Calculations on a MoSSe homobilayer with atomic sequence S-Mo-Se-Se-Mo-S from the bottom, stacked midway between AbA BcB and AbA CaC (4 GPa pressure applied perpendicular to the layers, first letter is the lowest site, anion sites in capitals) with LDA (remark: not checked against measurements) yield a stacking energy (enthalpy) relative to AbA BcB of 45.27 meV per unit cell and a d_int (distance between the layers' facing atomic planes) of 2.901 Å.
Calculations on an ordered monolayer of the phosphonic acid C10H6F17O3P (R-PO(OH)2 → RPO3* + H2, R = 1H,1H,2H,2H-perfluorodecyl) on clean gold (111) surface (molecules packed at 2.75 per nm², 1 to a cell) with BEEF-vdW on rev-vdW-DF2 geometries (remark: this kind of calculation missed its lab check; such changes were mostly too negative; without the herringbone reconstruction) yield a work function shift ΔΦ on coating of 2.10 eV.
With r²SCAN on r²SCAN+rVV10 geometries, we obtain for an N atom (in C8H21N3Ta; bonded to 2 C and Ta) of the adsorbed product of the step N-Ta(NtBu)(NEt2)2* + NH3 → N-Ta(NtBu)(NH2)(NEt2)* + HNEt2 (earlier: Ta(NtBu)(NEt2)3 binds at N-H and loses NEt2 as HNEt2) on β-Si3N4(0001) with 6.0 NH2 and 6.0 NH per nm² (coverage 0.67 per nm²) (remark: the product may have lower forms) a Bader charge on N in the ground state of -1.29 e, a net Bader charge of the core-ionized nitrogen atom, core-hole charge included of -1.19 e and an increase in the adsorbate's Bader electron population with the core hole (an overestimate of the charge transfer) of 0.16.
With r²SCAN+rVV10//rev-vdW-DF2, we obtain for the reaction Hf(NH3)CpCl2* → Hf(HCl)(NH2)CpCl* on Hf/N-terminated HfN(100) (remark: this method puts whole depositions too far uphill) a ΔE_rxn (species adsorbed separately) of 1.10 eV.
Calculations on monoclinic (P21/c) ZrO2 with Nd on 6.25% of the cation sites and compensating vacancies on 1.56% of the O sites (clamped to the polar phase's (111) plane at +2% biaxial strain, in its own lowest orientation, one quasi-random Zr30Nd2O63 cell) with LDA (remark: not checked against measurements) yield an energy relative to the polar orthorhombic Pca2_1 film of -3.8 meV per formula unit.
With r2SCAN, we obtain for a freestanding 0.98 nm (100) film of triniobium aluminide (Nb3Al) (Pm-3n, cubic) (7-layer slab, Al/Nb-terminated on both sides, transport along the lower-conductivity in-plane <100> direction at 300 K) (remark: not checked against measurements; magnetic here, unlike the bulk, perhaps spuriously; functionals differ widely on its moments) a ballistic Landauer conductance per unit width at μ − E_F = -0.2 eV of 6.08 G₀/nm, a ballistic Landauer conductance per unit width at μ − E_F = -0.1 eV of 5.07 G₀/nm, a ballistic Landauer conductance per unit width at μ − E_F = +0.1 eV of 5.15 G₀/nm and a ballistic Landauer conductance per unit width at μ − E_F = +0.2 eV of 4.83 G₀/nm.
Calculations on the band of the symmetric N-C stretch of CH3 bonded to N (4 modes per cell) at the reacting site after the step Hf(NMe2)4 → Hf(NMe2)3* + NMe2* on pristine Ir(111) (supercell cross-section 1.0 nm²) with rev-vdW-DF2 (remark: not checked against measurements; the product may have lower forms) yield an infrared intensity per cell for polarization perpendicular to the surface of 45 km/mol.
With PBE0-D3(BJ) on r²SCAN+rVV10 geometries, we obtain for the reaction Si-N + HBr → Si-Br + H-N of one molecule with one Si-N bond in amorphous SiOCN containing 11 atomic percent hydrogen (modeled as Si40O40N18C10H14) (single bond of length 1.69 Å chosen for a low saddle-point energy, nearest neighbours 2 O and 2 N for the attacked Si, 1 H and 2 Si for the leaving N, angles to the bond at the latter 117° and 135°) (remark: the same calculation in r2SCAN+rVV10 missed its lab check on reaction energies; the glass is a bond-switching model; the attacked bond doesn't fully break) an energy change on reaction, starting from the free gas and the gas-free glass (negative when favoured) of -0.55 eV.